crystal  symmetry  theory  result
FeCoPt2  P4/mmm, tetragonal  r²SCAN  ε″ (interband, 3 eV) 16; ε″ (interband, 5 eV) 6.9
Zr4IrAg  P4/mmm  r²SCAN  plasma energy ħω_p 3.42 eV; rms Fermi velocity ⟨v_F²⟩^(1/2) 3.78 ×10⁵ m/s; interconnect figure of merit ρλ 17.3 ×10⁻¹⁶ Ω m²; minimum plasma energy ħω_p 2.24 eV; largest intraband plasma frequency 3.88 eV; ρ0λ along the best axis 13.6 ×10⁻¹⁶ Ω m²
Hf4SiC2  Cmcm, orthorhombic  r²SCAN  wavelength of the dip in reflectivity 570 nm; dip reflectance 41 %
K5Bi2F12  C2/m, monoclinic  r²SCAN  formation energy -2.71 eV/atom
antiperovskite Mn4N  Pm-3m, cubic  r²SCAN  principal EFG component Vzz at the N site 0.00 ×10²¹ V/m²
CaAg3O(PO4)3  P21/m, monoclinic  r²SCAN  calculated band gap Eg 0.00 eV
V2W2Mo3  C2/m, monoclinic  r²SCAN  ε″ (interband, 0.5 eV) 58; ε″ (interband, 0.75 eV) 43; ε″ (interband, 1 eV) 41; ε″ (interband, 1.25 eV) 37; ε″ (interband, 1.5 eV) 33; ε″ (interband, 2 eV) 27
PtIn2Bi2Se2  C2/m, monoclinic  r2SCAN+rVV10  ε′(633 nm) 9.4; imaginary part of the dielectric constant at a wavelength of 633 nm 18
RbNp2F7  Cmmm  r²SCAN  cell volume per atom 20.1 Å3/atom
Hf2Au3  I4/mmm, tetragonal  r²SCAN  formation energy -0.54 eV/atom
Pd5Pt2Zn  Pbam, orthorhombic  r²SCAN  cell volume per atom 14.8 Å3/atom
CsTlFe2Cl8  C2/m, monoclinic  r2SCAN+U+rVV10 shifted to the HSE06 gap  long-wavelength index of refraction 1.78; ε∞ 3.18; index of refraction n for 589 nm light 1.85; long-wavelength refractive-index anisotropy 0.050; 589 nm birefringence 0.060; νd 14
SrMgPt4  F-43m, cubic  r²SCAN  calculated energy gap including spin-orbit interaction 0.00 eV
YMnSn2  Pbam  r²SCAN  nearest-neighbour Mn–Sn distance 2.75 angstrom; shortest Sn–Sn distance 2.85 angstrom; nearest-neighbour Y–Sn distance 3.03 angstrom
Cs2Mn(SO4)2·6H2O  P21/c, monoclinic  r2SCAN+U  cell volume per atom 12.0 Å3/atom
Rh2Ir  P-3m1, trigonal  r²SCAN  ρ × λ (worst axis) 4.56 ×10⁻¹⁶ Ω m²
CsTlSe4  Cm, monoclinic  r2SCAN+rVV10 shifted to the HSE06 gap  direct absorption onset at α = 10 μm⁻¹ 0.45 eV; photovoltaic efficiency limit of a 0.5 μm film from direct optical transitions 7.8 %
KAg2TaSe4  Ama2, orthorhombic  r2SCAN+rVV10  energy separation ΔE to the next valence band 0.07 eV
SrAlSiH  P3m1  r2SCAN shifted to the HSE06 gap  long-wavelength index of refraction 3.32; ε∞ 11.0; index of refraction n for 589 nm light 4.15; long-wavelength refractive-index anisotropy 0.292; 589 nm birefringence 0.490; direct absorption onset at α = 1 μm⁻¹ 1.73 eV
Ca3GaGe3  Imm2, orthorhombic  r²SCAN  formation energy -0.67 eV/atom
C10H13NO3  P-1, triclinic  r2SCAN with spin–orbit coupling  VB spin splitting 0.00 meV; spin-splitting parameter α of the valence band 0.00 eV Å; spin-orbit-induced spin splitting in the conduction band 0.00 meV; coefficient α of the linear-in-k spin splitting in the conduction band 0.00 eV Å
SrIrAl4Si2  P4/mmm  r²SCAN  DOS at the Fermi level (SOC included) 0.20 per eV per atom
Ca2Pt2Si  Fdd2, orthorhombic  r²SCAN  ε′(633 nm) -2.5; imaginary part of the dielectric constant at a wavelength of 633 nm 13
CaYGa4  I-4m2, tetragonal  r²SCAN  ρ × λ (worst axis) 20.7 ×10⁻¹⁶ Ω m²
ZnCrN2  I-42d  r²SCAN  cell volume per atom 11.2 Å3/atom
ZrCo3B2  R-3m  r²SCAN  nearest-neighbour Co–B distance 2.02 angstrom; nearest-neighbour Zr–B distance 2.63 angstrom; nearest-neighbour Zr–Co distance 2.72 angstrom
NaBiMoReO8  I-4, tetragonal  r2SCAN+U  net magnetic moment μ 0.00 μ_B/atom
ScPt6Zn5  Cmmm  r²SCAN  Bader volume averaged over Sc sites 9.1 Å³; Bader volume averaged over Pt sites 19.0 Å³; Bader volume averaged over Zn sites 10.5 Å³
NaNpO(PO4)  C2/c  r2SCAN+U  cell volume per atom 14.5 Å3/atom
Li2YAcTe4  P2/m, monoclinic  r2SCAN+rVV10  nearest-neighbour Li–Te distance 3.01 angstrom; nearest-neighbour Y–Te distance 3.10 angstrom; nearest-neighbour Ac–Te distance 3.27 angstrom
Cs3Sn4Br12  Im-3m, cubic  r2SCAN+rVV10  mean interband ε″ (800–2500 nm) 0.06
AuGeSi  Pmm2, orthorhombic  r²SCAN  shortest Si–Si distance 2.36 angstrom; nearest-neighbour Au–Si distance 2.38 angstrom; nearest-neighbour Ge–Si distance 2.41 angstrom; shortest Ge–Ge distance 2.43 angstrom; nearest-neighbour Au–Ge distance 2.47 angstrom